Simulation summary

HISS gives the (100) surface plane of Ga₄GeSb₂Te in I-42m (6.0 Å film) a calculated lowest direct bandgap of 0.815 eV. HSE06 gives the (010) surface plane of Y₅TiN₆ (yttrium titanium nitride) in C2/m (15.1 Å film) a density of states within about 0.2 eV of the Fermi energy of 0.199 states/eV per atom. PBEsol gives Ni-site As (site 1 of 2) in CaNi₄O₈ (calcium nickel oxide) in R-3m (1 in 8) (remark: doubtful: the moment doesn't fit the electron count, so bands are partly filled on this k-mesh) a density of states within about 0.4 eV of the Fermi energy of 0.398 states/eV per atom, a degree of spin polarisation around EF of 38.28 %, a total magnetization of the cell of 4.806 μB and a maximum local spin moment of 1.404 μB. r2SCAN+D3(BJ) predicts that Cl₅Cs₂MoO in I4mm has a direction-averaged hole mass mh (harmonic mean) of 3.243 m_0 and a maximum local spin moment of 0.467 μB. r2SCAN gives a neutral As interstitial in MoAs (molybdenum arsenide) in P3m1 (36-atom cell) a maximum host-atom displacement of 0.354 Å. rev-vdW-DF2 gives TlCdFBr2 in P21/m an electron band mass of 0.53 m_0. SCAN+rVV10 predicts that Al-site Pb in PtAuAl₄ intermetallic in P4/mmm (1 in 16) has a density of states within about 0.4 eV of the Fermi energy of 0.345 states/eV per atom. PBEsol gives V₂FePt₆ intermetallic in P-62m (remark: not the ground state) a density of states within about 0.4 eV of the Fermi energy of 0.889 states/eV per atom, a degree of spin polarisation around EF of -4.15 % and a maximum local spin moment of 2.788 μB. HSE06 gives N₇PTi₅Zr₃ in C2 (far pair) (remark: doubtful: it includes the strain energy of another functional's geometry) an energy change ΔE on forming the pair from isolated defects of -0.421 eV. HSE06 gives neutral Si on the Ga site (4-fold site) in La₂Pd₄Ga₃Si (lanthanum palladium gallium silicide) in C222 (30-atom cell) a density of states within about 0.4 eV of the Fermi energy of 0.459 states/eV per atom. r2SCAN+D3(BJ)-ATM predicts that the (110) surface plane of Hf₂Zr₂N₃ (hafnium zirconium nitride) in C2/m (9.2 Å film) has a density of states within about 0.2 eV of the Fermi energy of 0.524 states/eV per atom. r2SCAN+D3(BJ)-ATM gives Pd3In in Pm-3m a density of states within about 0.4 eV of the Fermi energy of 0.695 states/eV per atom. HSE12s predicts that the (010) surface plane of YNiZn₃ intermetallic in P2₁/m (6.0 Å film) (remark: doubtful: it includes the strain energy of another functional's geometry) has a specific surface energy of 1.20 J/m². PBEsol predicts that a neutral Ir vacancy in IrNi₃Si₄ (iridium nickel silicide) in R3 (32-atom cell) has a density of states within about 0.4 eV of the Fermi energy of 0.368 states/eV per atom. PBEsol gives a neutral Fr vacancy in FrYO2 in P63/mmc (32-atom cell, from the pure elements) a formation enthalpy of 2.08 eV. HSE06 predicts that Pt₄Cu₅Al intermetallic in P-1 (remark: doubtful: it includes the strain energy of another functional's geometry) has a formation energy of -0.43 eV/atom.